First-principles data

According to r²SCAN, a (001)-oriented surface of PdAuCu3 (C2/c) (8.7 Å thick film) has a surface energy of 1.35 J/m². According to optB88-vdW, Hg substituting for Ga (5-fold site) in Ba2Zn4Ga3Ge (C222) (1 in 9) has a density of states within about 0.4 eV of the Fermi level of 0.449 states/eV per atom. According to GGA-PBEsol, NaAgGaBO4 (I-4) has an elastic constant C44 of 69.35 GPa, a highest zone-centre vibration of the computed cell of 845.7 cm⁻¹, an energy of mixing from Ag2GaBO4 and Na2GaBO4 in the I-4 structure of -1.640 meV/atom, a Poisson's ratio (Hill average) of 0.336, a longitudinal speed of sound in a polycrystal of 6.020 km/s and a transverse speed of sound in a polycrystal of 2.995 km/s. At the r²SCAN level, the neutral Sn self-interstitial (Sn_i) in LaSnSe (I4/mmm) (vs. pure elements, 30 atoms/cell) (remark: doubtful) shows a defect formation energy of 0.38 eV.